First-principles data

wurtzite AlN [P63mc], Ca on Al's site next to Hf on Al's site, charge +1, spin 1/2, about C1 symmetry, nucleus: Al with 4 N at 1.85 to 1.94 Å, 1.94 Å from the atom with the most spin by PBEsol on HSE06 geometries => quadrupole coupling eQVzz/h of ²⁷Al 8.16 MHz, net spin on the atom (in its Voronoi cell) 0.002 electrons
alpha-aluminum oxide [R-3c, no. 167], substitutional tantalum impurity at the aluminum site, charge +1, spin 1/2, about C1 symmetry, nucleus: Al with 6 O at 1.84 to 1.99 Å, 3.54 Å from the atom with the most spin by PBEsol on HSE06 geometries => quadrupole coupling eQVzz/h of ²⁷Al -3.37 MHz, net spin on the atom (in its Voronoi cell) 0.007 electrons